| Compound | Symmetry | Case | Theory | Remark | Result |
|---|---|---|---|---|---|
| hexagonal Fe3As | P63/mmc | (0001) slab, 6.3 Å thick film | HSE06 | - | density of states within about 0.2 eV of the Fermi level 0.258 states/eV per atom; spin polarisation near the Fermi level -63.18 %; largest spin moment on one atom 3.228 μB |
| orthorhombic NpAl4 | Imma | In_{Al} (11-fold site), dopant: In, 12.5% | r2SCAN | not the ground state | density of states within about 0.4 eV of the Fermi level 0.519 states/eV per atom; spin polarisation near the Fermi level 24.43 %; net spin moment of the cell 8.034 μB; largest spin moment on one atom 3.732 μB |
| trigonal La9In3N2 | P-3m1 | S_{N}, 1 out of 4 | HSE06 | - | substitution energy -0.58 eV |
| trigonal Zr3Ti3Ge2Si | P31m | neutral V_{Ge}, 27-atom supercell, referenced to the pure elements | HSE06 | doubtful: it includes the strain energy of another functional's geometry | formation energy 4.41 eV |
| trigonal SrMg2H6 | P-31m | (11-20) slab, 10.2 Å thick film | HSE06 | doubtful: the cells may differ in a second way, such as a distortion that only some of them made, so their differences needn't come from the stated change | theoretical smallest direct gap 3.969 eV |
| monoclinic GeBiSbTe4 | Pm | 2D slab, 2L | MS1 | doubtful | work function 5.21 eV |
| Cs3BiTe3 | R3m | - | r²SCAN+rVV10 | - | hole mass (harmonic mean over directions) 1.420 m_e |
| tetragonal KLi2SbSe4 | I-42m | (100) slab, 10.5 Å thick film | HSE12 | - | theoretical band gap 2.82 eV |
| monoclinic Sc2Ir3Rh3B4 | P2/m | Pt_{Rh} (site 1 of 3), 1 out of 6 | SOGGA11 | - | density of states within about 0.4 eV of the Fermi level 0.370 states/eV per atom |
| hexagonal CaAuAs | P-6m2 | (11-20) slab, 6.5 Å thick film | PBEsol | - | theoretical band gap 0.00 eV |
| monoclinic MgTl2Cl4 | C2/m | (010) slab, 9.5 Å thick film | HISS | - | ionization energy 7.61 eV |
| Ca2Pt2Cd | - | (010) surface slab, thickness ≈ 9 Å, Au substituted for the outermost Pt | PBEsol | - | work function 3.95 eV |
| cubic V2MoMn | F-43m | (110) slab, 6.2 Å thick film | r2SCAN | - | surface energy 3.14 J/m2 |
| triclinic Rh2Cu5 | P-1 | Pt_{Cu} (next to 8 Cu and 4 Rh), 1 out of 20 | LDA | - | density of states within about 0.4 eV of the Fermi level 1.000 states/eV per atom |
| tetragonal Fe2Pt | I41/amd | (001) slab, 16.9 Å thick film | PBEsol | - | surface energy 2.23 J/m2 |
| monoclinic ScBiO3 | P21/c | (001) slab, 11.3 Å thick film | r2SCAN | - | ionization energy 5.66 eV |